Computed values

| compound | symmetry | system | theory | remark | result |
|---|---|---|---|---|---|
| amorphous solid Rh80C20 | - | from a melt-quench simulation | GGA-PBEsol | some light atoms bonded to each other; not fully relaxed; a learned potential made the glass | density of states at the Fermi level 1.2 states/(eV atom) |
| cubic cobalt metal | Fm-3m | freestanding 1.8-nm-thick (111)-oriented thin film, 9 monolayers | GGA-PBEsol | a lower magnetic state may have been missed | density of states at the Fermi level 1.23 states/(eV atom) |
| cubic ruthenium monoaluminide | Pm-3m | freestanding 2.95-nm-thick (110)-oriented thin film, 14 monolayers | r²SCAN | magnetic here, unlike the bulk, perhaps spuriously; functionals differ widely on its moments | density of states at the Fermi level 0.779 states/(eV atom) |
| cubic iridium | Fm-3m | freestanding 0.77-nm-thick (100)-oriented thin film, 4 layers of atoms, upper face decorated with ordered hydrogen adatoms at an areal density of 6.7 nm⁻² | PBEsol on rescaled r2SCAN geometries | - | density of states at the Fermi level (per atom of the conductor) 1.25 states/(eV atom) |
| cubic wolfram | Im-3m | freestanding 0.63-nm-thick (100)-oriented thin film, 4 monolayers | r²SCAN | magnetic here, unlike the bulk, perhaps spuriously; functionals differ widely on its moments | density of states at the Fermi level 0.820 states/(eV atom) |
| hexagonal elemental ruthenium | P6_3/mmc | freestanding 1.07-nm-thick (0001)-oriented thin film, 5 layers of atoms, upper face decorated with ordered chlorine adatoms at an areal density of 7.9 nm⁻² | PBEsol on rescaled r2SCAN geometries | - | density of states at the Fermi level (per atom of the conductor) 1.09 states/(eV atom) |
| tetragonal copper dialuminide | I4/mcm | randomly located copper vacancy defects (V_Cu), defect-to-lattice-site ratio 6.2:100, corresponding to 19% of the copper positions | GGA-PBEsol | - | density of states at the Fermi level 0.37 states/(eV atom) |
| cubic scandium trialuminide | Pm-3m | isolated [111] nanowire with a diameter of 0.61 nm, made, 12 atoms/cell, cell formula Al9Sc3 | RPBE on rescaled r2SCAN geometries | functionals differ widely on its moments | density of states at the Fermi level 0.963 states/(eV atom) |
| tetragonal dimolybdenum nitride | I4_1/amd | randomly distributed Cl_N substitutional defects, defect-to-lattice-site ratio 6.2:100, corresponding to 19% of the nitrogen positions | GGA-PBEsol | the perfect host distorts too; even the perfect host changes shape in PBEsol, so it may not keep this structure; a cell changed shape, which a film might not allow; not fully relaxed | density of states at the Fermi level 0.62 states/(eV atom) |
| RhAl | Pm-3m | randomly placed Al vacancies, 11.8 per 100 lattice sites, or 24% of the Al sites | r2SCAN on PBEsol geometries | - | density of states at the Fermi level 0.39 states/(eV atom) |
| Al3Ti | I4/mmm | free-standing 0.65 nm diameter [100] nanowire, D022 structure, 8 atoms per repeat, as Al6Ti2 | RPBE on rescaled r2SCAN geometries | - | density of states at the Fermi level 0.738 states/(eV atom) |
| Mo | Im-3m | free-standing 1.12 nm thick (110) film, 5 atomic layers, with 7.1 N atoms/nm² adsorbed in an ordered layer on the top face | r²SCAN | - | density of states at the Fermi level (per atom of the conductor) 0.589 states/(eV atom) |
| tetragonal tantalum monophosphide | I4_1md | freestanding 0.65-nm-thick (112)-oriented thin film, 6-atomic-layer slab, asymmetrically terminated, topmost layer Ta | r²SCAN | magnetic here, unlike the bulk, perhaps spuriously; functionals differ widely on its moments | density of states at the Fermi level 0.465 states/(eV atom) |
| cubic platinum | Fm-3m | freestanding 0.78-nm-thick (100)-oriented thin film, 4 monolayers | RPBE on rescaled PBEsol geometries | - | density of states at the Fermi level 1.97 states/(eV atom) |
| cubic titanium(III) nitride | Fm-3m | isolated [110] nanowire with a diameter of 1.21 nm, made, 36 atoms/cell, cell formula Ti18N18 | RPBE on rescaled r2SCAN geometries | - | density of states at the Fermi level 0.280 states/(eV atom) |
| cubic elemental rhodium | Fm-3m | isolated [111] nanowire with a diameter of 1.06 nm, made, 42-atom repeat unit | PBEsol on rescaled r2SCAN geometries | functionals differ widely on its moments | density of states at the Fermi level 1.77 states/(eV atom) |
| orthorhombic zirconium disilicide | Cmcm | randomly located zirconium vacancy defects (V_Zr), defect-to-lattice-site ratio 11.8:100, corresponding to 35% of the zirconium positions | r2SCAN on PBEsol geometries | many defects may have changed form on relaxing; a cell changed shape, which a film might not allow | density of states at the Fermi level 0.35 states/(eV atom) |
| orthorhombic NiAl3 | Pnma | randomly distributed Al_Ni substitutional defects, defect-to-lattice-site ratio 6.2:100, corresponding to 25% of the nickel positions | GGA-PBEsol | many defects may have changed form on relaxing; a cell changed shape, which a film might not allow | density of states at the Fermi level 0.30 states/(eV atom) |
| cubic aluminium | Fm-3m | freestanding 0.23-nm-thick (111)-oriented thin film, 1-atom-thick layer | r²SCAN | - | density of states at the Fermi level 0.582 states/(eV atom) |
| cubic nickel monoaluminide | Pm-3m | freestanding 3.04-nm-thick (110)-oriented thin film, 15 monolayers | r²SCAN | - | density of states at the Fermi level 0.415 states/(eV atom) |
| amorphous solid Rh65B35 | - | from a melt-quench simulation | r2SCAN on PBEsol geometries | not fully relaxed; a learned potential made the glass | density of states at the Fermi level 0.77 states/(eV atom) |
| orthorhombic AlHf | Cmcm | randomly distributed Hf_Al substitutional defects, defect-to-lattice-site ratio 6.2:100, corresponding to 12% of the aluminum positions | r2SCAN on PBEsol geometries | - | density of states at the Fermi level 0.58 states/(eV atom) |
| CoSi2 | Fm-3m | free-standing 1.88 nm thick (110) film, 10 atomic layers | RPBE on rescaled r2SCAN geometries | - | density of states at the Fermi level 0.395 states/(eV atom) |
| NiSi | Pnma | free-standing 0.84 nm thick (001) film, 12 atomic layers, both faces Si-terminated and cut 0.59 Å above the next Ni layer | RPBE on rescaled r2SCAN geometries | a slightly lower magnetic state may exist | density of states at the Fermi level 0.656 states/(eV atom) |
| orthorhombic titanium monosilicide | Pnma | randomly distributed Si_Ti substitutional defects, defect-to-lattice-site ratio 12.0:100, corresponding to 24% of the titanium positions | GGA-PBEsol | the lattice partly rebuilt itself on relaxing | density of states at the Fermi level 0.51 states/(eV atom) |
| cubic AlIr | Pm-3m | freestanding 1.91-nm-thick (110)-oriented thin film, 9 monolayers | PBEsol + non-self-consistent spin-orbit coupling on rescaled r2SCAN geometries | - | density of states at the Fermi level 0.236 states/(eV atom) |
| TaN | Fm-3m | randomly placed Al atoms on Ta sites, 12.0 per 100 lattice sites, or 24% of the Ta sites | r2SCAN on PBEsol geometries | the perfect host distorts too | density of states at the Fermi level 0.24 states/(eV atom) |
| hexagonal osmium | P6_3/mmc | isolated [2-1-10] nanowire with a diameter of 0.96 nm, made, 14-atom repeat unit | r²SCAN | magnetic here, unlike the bulk, perhaps spuriously; functionals differ widely on its moments; another spin state competes | density of states at the Fermi level 1.05 states/(eV atom) |
| orthorhombic lutetium monosilicide | Cmcm | randomly located lutetium vacancy defects (V_Lu), defect-to-lattice-site ratio 6.2:100, corresponding to 12% of the lutetium positions | LDA on PBEsol geometries | - | density of states at the Fermi level 0.49 states/(eV atom) |
| TaC | Fm-3m | randomly placed Ru atoms on Ta sites, 12.0 per 100 lattice sites, or 24% of the Ta sites | LDA on PBEsol geometries | - | density of states at the Fermi level 0.28 states/(eV atom) |
| cubic nickel disilicide | Fm-3m | freestanding 2.18-nm-thick (111)-oriented thin film, 21 atomic layers, Si termination top and bottom, bulk-truncated d12(Si–Ni) = 0.78 Å | r²SCAN | - | density of states at the Fermi level 0.297 states/(eV atom) |
| orthorhombic titanium disilicide | Cmcm | freestanding 0.53-nm-thick (001)-oriented thin film, 3 monolayers | PBEsol on rescaled r2SCAN geometries | - | density of states at the Fermi level 0.495 states/(eV atom) |